Calculated properties

β-Ga₂O₃ (C2/m) with substitutional Mn_Ga at a concentration of 1.6×10²¹ cm⁻³ (4.17% of Ga sites) (neutral dopants periodically arranged on Cs sites with 6-fold oxygen coordination, undoped lattice constants from r2SCAN, SOC omitted) was studied in HSE06 on r2SCAN geometries (remark: not checked against measurements; another form is close in energy, and other methods may prefer it), where its computed mean energy of the lowest majority-spin impurity band in the gap above the valence band edge equals 1.24 eV, its computed bottom of the lowest majority-spin impurity band in the gap, above the valence band edge equals 1.15 eV, its computed top of the lowest majority-spin impurity band in the gap above the valence band edge equals 1.33 eV, its filling fraction of the lowest in-gap impurity band in the majority spin channel equals 100 %, its share on Mn of the lowest majority-spin impurity band in the gap equals 46 % and its Mn-neighbor weight of the lowest impurity band in the majority-spin gap equals 43 %.
Within r²SCAN, 3C-SiC (F-43m) with O on 3.12% of the Si sites (1.5×10²¹ cm⁻³) (periodic array of neutral dopants, at the undoped r2SCAN lattice, site symmetry mm2, no spin-orbit coupling) (remark: not checked against measurements) is found to have a computed mean energy of the lowest majority-spin impurity band in the gap above the valence band edge of 0.05 eV, a computed bottom of the lowest majority-spin impurity band in the gap, above the valence band edge of -0.15 eV, a computed top of the lowest majority-spin impurity band in the gap above the valence band edge of 0.16 eV, a filling fraction of the lowest in-gap impurity band in the majority spin channel of 100 %, a share on O of the lowest majority-spin impurity band in the gap of 15 % and an O-neighbor weight of the lowest impurity band in the majority-spin gap of 37 %.
Within LAK on r2SCAN geometries, Cd-doped 4H-SiC (P6₃mc, 3.0×10²¹ cm⁻³, 6.25% of Si sites substituted) (ordered array of neutral impurities on hexagonal (h) sites, 4 nearest-neighbor C, pure host's r2SCAN lattice, local symmetry 3m, spin-orbit coupling neglected) (remark: not checked against measurements; another form is close in energy, and other methods may prefer it; the valence band edge is ill-defined) is found to have a computed mean energy of the lowest majority-spin impurity band in the gap above the valence band edge of 0.36 eV, a computed bottom of the lowest majority-spin impurity band in the gap, above the valence band edge of 0.08 eV, a computed top of the lowest majority-spin impurity band in the gap above the valence band edge of 1.03 eV, a filling fraction of the lowest in-gap impurity band in the majority spin channel of 82 %, a share on Cd of the lowest majority-spin impurity band in the gap of 21 % and a Cd-neighbor weight of the lowest impurity band in the majority-spin gap of 46 %.
orthorhombic Pmc2₁ MgZnO₂ with Mo at 2.6×10²¹ cm⁻³ on 12.5% of Mg sites (ordered alloy, periodic array of neutral dopants, at the undoped r2SCAN lattice, site symmetry 1, no spin-orbit coupling) was studied in HSE06 on r2SCAN geometries (remark: not checked against measurements; the host is distorted throughout the cell; another form is close in energy, and other methods may prefer it), where its computed mean energy of the lowest majority-spin impurity band in the gap above the valence band edge equals 1.83 eV, its computed bottom of the lowest majority-spin impurity band in the gap, above the valence band edge equals 1.81 eV, its computed top of the lowest majority-spin impurity band in the gap above the valence band edge equals 1.85 eV, its filling fraction of the lowest in-gap impurity band in the majority spin channel equals 100 %, its share on Mo of the lowest majority-spin impurity band in the gap equals 76 % and its Mo-neighbor weight of the lowest impurity band in the majority-spin gap equals 17 %.
α-Ga₂O₃ (R-3c) with Ce/(Ce+Ga) = 3.12% (1.3×10²¹ cm⁻³) (non-SOC calculation, ordered array of neutral impurities, host at its undoped r2SCAN lattice constants) was studied in HSE06 on r2SCAN geometries (remark: not checked against measurements; the valence band edge is ill-defined), where its computed mean energy of the lowest majority-spin impurity band in the gap above the valence band edge equals 0.18 eV, its computed bottom of the lowest majority-spin impurity band in the gap, above the valence band edge equals 0.04 eV, its computed top of the lowest majority-spin impurity band in the gap above the valence band edge equals 0.28 eV, its filling fraction of the lowest in-gap impurity band in the majority spin channel equals 100 %, its share on Ce of the lowest majority-spin impurity band in the gap equals 7 % and its Ce-neighbor weight of the lowest impurity band in the majority-spin gap equals 46 %.
Within LAK on r2SCAN geometries, F-43m SiGe containing 3.7×10²⁰ cm⁻³ of Mn_Si defects (1.56% of Si sites) (ordered alloy phase, periodic dopants in the neutral charge state, undoped r2SCAN lattice vectors, spin-orbit effects omitted) (remark: not checked against measurements; the valence band edge is ill-defined) is found to have a computed mean energy of the lowest majority-spin impurity band in the gap above the valence band edge of 0.08 eV, a computed bottom of the lowest majority-spin impurity band in the gap, above the valence band edge of -0.10 eV, a computed top of the lowest majority-spin impurity band in the gap above the valence band edge of 0.61 eV, a filling fraction of the lowest in-gap impurity band in the majority spin channel of 95 %, a share on Mn of the lowest majority-spin impurity band in the gap of 26 % and a Mn-neighbor weight of the lowest impurity band in the majority-spin gap of 33 %.